GGA-PBE predicts that a HfZr$_2$N$_3$(10$\bar{1}$0) slab (P$\bar{3}$m1) (8.3 Å film) has a density of states within about 0.2 eV of the Fermi level of 0.472 states/eV per atom.
r²SCAN predicts that FeCo$_2$Ni$_3$ (P4mm) has a net magnetic moment of 1.43 μB/atom.
EAM (force field) predicts that AlCo3 (Pm-3m) has a shear modulus (Hill average) of 42.08 GPa, a Young's modulus (Hill average) of 114.2 GPa, an energy of mixing from Al and Co in the Fm-3m structure of 12.04 meV/atom and a Poisson's ratio (Hill average) of 0.357.
r²SCAN predicts that a neutral vacant P site (Va$_{P}$) in In$_4$N$_2$PSb (P1) (32-atom cell, from the pure elements) has a formation energy of -0.02 eV.